Calculated properties

Within G0W0 from r2SCAN (with r2SCAN's spin-orbit coupling added), Na2MoO4 in Cmcm is found to have a computed lowest direct energy gap at the G0W0 level including spin–orbit interaction of 7.62 eV and a computed G0W0+SOC direct–fundamental gap difference of 0.11 eV.
BIBO (bismuth triborate) was studied in G0W0 from r2SCAN (with r2SCAN's spin-orbit coupling added), where its computed lowest direct energy gap at the G0W0 level including spin–orbit interaction equals 6.35 eV and its computed G0W0+SOC direct–fundamental gap difference equals 0.37 eV.
Within G0W0 from r2SCAN (with r2SCAN's spin-orbit coupling added), high-temperature monoclinic bismuth phosphate is found to have a computed lowest direct energy gap at the G0W0 level including spin–orbit interaction of 5.71 eV and a computed G0W0+SOC direct–fundamental gap difference of 0.13 eV.
Within G0W0 from r2SCAN (with r2SCAN's spin-orbit coupling added), Cs2NaBiCl6 (cesium sodium bismuth chloride) in P-3m1, #164 is found to have a computed lowest direct energy gap at the G0W0 level including spin–orbit interaction of 5.37 eV and a computed G0W0+SOC direct–fundamental gap difference of 0.37 eV.
RbBiCl4 in P2/c was studied in G0W0 from r2SCAN (with r2SCAN's spin-orbit coupling added), where its computed lowest direct energy gap at the G0W0 level including spin–orbit interaction equals 5.14 eV and its computed G0W0+SOC direct–fundamental gap difference equals 0.19 eV.
Within G0W0 from r2SCAN (with r2SCAN's spin-orbit coupling added), ordered Mg0.2Cd0.8Cl2 in R-3m, #166 is found to have a computed lowest direct energy gap at the G0W0 level including spin–orbit interaction of 6.09 eV and a computed G0W0+SOC direct–fundamental gap difference of 0.00 eV.
Cs2BiCl4F in P4/mmm, #123 was studied in G0W0 from r2SCAN (with r2SCAN's spin-orbit coupling added), where its computed lowest direct energy gap at the G0W0 level including spin–orbit interaction equals 4.72 eV and its computed G0W0+SOC direct–fundamental gap difference equals 0.12 eV.
Bi2P4O13 in C2/c, #15 was studied in G0W0 from r2SCAN (with r2SCAN's spin-orbit coupling added), where its computed lowest direct energy gap at the G0W0 level including spin–orbit interaction equals 6.58 eV and its computed G0W0+SOC direct–fundamental gap difference equals 0.05 eV.
Within G0W0 from r2SCAN (with r2SCAN's spin-orbit coupling added), AgMg2InTe4 in I-42m is found to have a computed lowest direct energy gap at the G0W0 level including spin–orbit interaction of 2.17 eV and a computed G0W0+SOC direct–fundamental gap difference of 0.00 eV.